First-principles data

phosphorus-doped 3C-SiC (F-43m) with [P_Si] = 4.5×10²⁰ cm⁻³ (0.926% of that sublattice), periodically doped with neutral impurities, r2SCAN cell parameters from before doping, excluding SOC by TASK on r2SCAN geometries (remark: not checked against measurements) -> VBM shift upon doping, with host-core alignment -0.014 eV, spectral weight retained by the valence band edge 99 %, VBM weight on P 0.2 %, ΔE_C on doping (host-core aligned) -0.034 eV, conduction-band-edge spectral weight after doping 99 %, P character at the bottom of the conduction band 1.6 %
Co at the symmetric (11-24)[1-100] tilt GB in Ru (hcp), substitutional at Ru site, 1.55 solute atoms/nm² by r2SCAN -> smallest distance between an cobalt atom and any ruthenium atom 2.30 Å, q_Bader(Co solute) 0.18 e, change in grain boundary normal expansion with respect to the clean boundary -0.04 Å
aqueous-phase scission of the gallium–nitrogen bond in Ga(OH)2(H2O)-NHGa(OH)2(H2O) (a molecular model for GaN) by H3PO4, microsolvated by 3 extra waters, 1 mol/L etchant, metal binds the entering ligand first by r2SCAN-D4/SMD//B3LYP-D4 (remark: this method missed its lab check; includes the metal's uptake of water; the metal may hold too few waters; forms with a further bridge, which can be much lower, were left out) -> Gibbs free energy of association of the separated reactants into the reactant complex at 25 °C -32.1 kJ/mol, G(intermediate) − G(separated reactants) at 25 °C (bond intact, new non-aqua ligand on the metal) -60.6 kJ/mol, Gibbs free energy ΔG at 25 °C of the second transition state, in which the Ga–N bond breaks and H is transferred, referenced to infinitely separated reactants 7.5 kJ/mol, relative Gibbs energy of the post-reaction complex (25 °C, separated reactants as zero) -70.1 kJ/mol
amorphous Si3N4 with 4.3 NH2 and 4.3 NH per nm², SiH3(NSi2H6) adsorbed, 1.16 nm² cell, gas at 10 Pa by transition-state theory on ωB97M-V//r2SCAN+rVV10 (remark: not checked against measurements; one patch of a glass that a learned potential made; the slab has a lower form) -> common logarithm of the fraction of sites occupied by the intact molecule at equilibrium at 250 °C, disregarding reactions -6.6
initially clean Rh(111) after adsorption of 1.3 H atoms per nm², reaction 1/2 H2(g) → H(surface), 0.75 nm^2 surface supercell by RPBE//r2SCAN+rVV10 (remark: r2SCAN+rVV10 missed its lab check; its electronic state is in doubt; r2SCAN+rVV10's magnetism here may be an artefact) -> average ΔE of reaction over the coverage range from zero to the present coverage -0.37 eV
the aqueous cleavage of the Si-F bond of Si(OSiH3)3-F (a cluster model of fluorinated SiO2) by H3PO4, 3 further explicit waters, etchant at 1 mol/L, associative path by ωB97M-V/SMD//B3LYP-D4 (remark: this method missed its lab check) -> relative electronic energy of the pre-reactive complex (separated reactants set to zero) -44.8 kJ/mol, electronic energy change from the separated reactants to the first transition state (forming the Si-O bond) -28.1 kJ/mol, electronic energy ΔE of the addition intermediate referenced to the free reactants -30.9 kJ/mol, electronic energy of the second transition state (Si–F bond breaking with hydrogen transfer) with respect to the isolated reactants -7.0 kJ/mol, ΔE_elec of the product complex vs. separated reactants -20.9 kJ/mol
cubic yttrium oxide (space group Ia-3), nitrogen-on-oxygen substitution, charge 0, spin 1/2, about C1 symmetry, nucleus: Y with 5 O at 2.24 to 2.35 Å and 1 N at 2.32 Å, 2.32 Å from the atom with the most spin by PBEsol on HSE06 geometries (remark: the isotropic part lacks core polarization) -> ⁸⁹Y Fermi contact coupling a_iso 5.38 MHz, ⁸⁹Y dipolar hyperfine coupling constant T (A∥ = A_iso + 2T) -0.41 MHz
(111)-stacked superlattice of perovskite-structured SrTiO3 and CaHfO3, 1/1 cation-layer stacking, stress-free Pc structure by r2SCAN+rVV10 (remark: not checked against measurements) -> calculated band-gap energy 3.4 eV
decomposition of adsorbed CCCHCC to adsorbed CHCC and adsorbed C2 on Al/Rh-terminated RhAl(110) by rev-vdW-DF2 -> carbon–carbon distance in the transition structure (bond being broken) 2.00 Å, magnitude of the imaginary vibrational wavenumber at the saddle point, slab kept rigid 454 cm-1, Bader charge on the adsorbate in the transition state (net) -2.47 e, ZPVE correction to the forward barrier height -0.05 eV
Ir(CH2CHCH2)(CO)2* → Ir(CH2CHCH2)(CO)* + CO* on Ir(111) by r2SCAN+rVV10//rev-vdW-DF2 (remark: this method puts whole depositions too far uphill) -> ΔE_rxn (species adsorbed separately) -0.33 eV
am-HfO2 with a surface OH concentration of 6.7 per nm², surface Hf atom (bonded to 6 O, and to Br of the adsorbate; 3.1 Å below the adsorbate-free surface's top heavy atom) beside intact adsorbed HfBr4, surface coverage 0.84 nm⁻² by HSE06 ΔSCF on r2SCAN+rVV10 geometries (remark: its lab check passed, but had no case like this; one small patch, and a learned potential made the glass; less sure for a transition metal in a compound) -> E_B(Hf 4f7/2) − E_B(substrate Hf 4f7/2) 0.52 eV
germanium (space group Fd-3m), (111) ISF, 2% in-plane biaxial tension (strain) by r2SCAN -> expansion normal to the fault plane 0.027 Å
am-SiO2 with a surface OH concentration of 4.1 per nm², N atom (in C3H9HfNO; bonded to 2 C and Hf) of the adsorbed product of the step (O)2Hf(NEtMe)2* + H2O → (O)2Hf(NEtMe)(OH)* + HNEtMe (earlier: Hf(NEtMe)4 binds at O-H and loses NEtMe as HNEtMe, then the grafted group loses NEtMe as HNEtMe to another O-H), surface coverage 0.69 nm⁻² by r2SCAN ΔSCF on r2SCAN+rVV10 geometries (remark: its lab check passed, but had no case like this; one small patch, and a learned potential made the glass; the surface is metastable, as it has a lower form; the product may have lower forms) -> binding energy E_b of the nitrogen 1s level with respect to the vacuum level of the surface without adsorbates (calibrated to one measured line) 403.38 eV
bare anatase TiO2(101), ligand transfer O* + Hacac → O-H* + acac*, which hands acac to a top Ti atom (originally bonded to 5 O), 1.55 nm^2 surface supercell by r2SCAN+rVV10 -> q_Bader(Ti, reacting atom) at the TS 2.32 e, q_Bader(H, reacting atom) at the TS 0.65 e
reaction in which H2PO4⁻ cleaves the Ti–N bond of Ti(OH)3-NHTi(OH)3, a model fragment of an oxidised titanium nitride surface, in an aqueous medium, microsolvated by 3 extra waters, 1 mol/L etchant, metal binds the entering ligand first by ωB97M-V/C-PCM//B3LYP-D4 (remark: this method missed its lab check; the metal has fewer neighbors than in many solids, so may react far more easily than its film; the metal may hold too few waters; ωB97M-V's barriers on metals are below measured ones; forms with a further bridge, which can be much lower, were left out) -> ΔG‡(25 °C, largest rise from reactants or any earlier minimum) 34.4 kJ/mol, base-10 logarithm of the per-bond Eyring rate in s⁻¹ at 25 °C and an etchant concentration of 1 mol L⁻¹ 6.8
otherwise H-terminated 4H-SiC(000-1) with bilayer steps, reaction C2H4(g) → C2H4* (addition to dangling bonds; one C atom bonds to the bare site) at a bare Si atom at a step's edge, neighbouring Si capped by H, 2.62 nm² simulation cell by r2SCAN+rVV10 (remark: this method missed its lab check on barriers; no saddle was found) -> energy barrier measured from the start of the path 0.00 eV